Calculated properties

Q: What does r2SCAN give for CuKTe2Se2 (space group P2_1)?
A: The volume is 29.9 Å³/atom.

Q: What does r2SCAN give for Zn6Ge5SiAs12 (space group I-4)?
A: The shear modulus is 45 GPa and the Young's modulus is 111 GPa.

Task: estimate the Boltzmann equation in r2SCAN, with Lu's mass set to 45 result for vaterite LuBO3 (space group C2/c) (temperature: 300, mass of: Lu, mass: 45.0).
Answer: share of the lattice thermal conductivity that is tunnelling between modes at 300 K by the Boltzmann equation in r2SCAN, with one element's mass changed 11.84 %, share of the heat-carrying phonons' scattering that is by four-phonon collisions at 300 K by the Boltzmann equation in r2SCAN, with one element's mass changed 6.1 %, free path beyond which half of the heat is carried at 300 K by the Boltzmann equation in r2SCAN, with one element's mass changed 51.5 nm, lattice thermal conductivity along a at 300 K by the Boltzmann equation in r2SCAN, with one element's mass changed 6.02 W/(m K), lattice thermal conductivity along b at 300 K by the Boltzmann equation in r2SCAN, with one element's mass changed 5.65 W/(m K) and lattice thermal conductivity along c at 300 K by the Boltzmann equation in r2SCAN, with one element's mass changed 7.40 W/(m K)

Task: estimate the r2SCAN result for ZnGaSbTe (space group Pmc21).
Answer: density 5.51 g/cm³, energy above competing phases 78 meV/atom and cohesive energy 2.60 eV/atom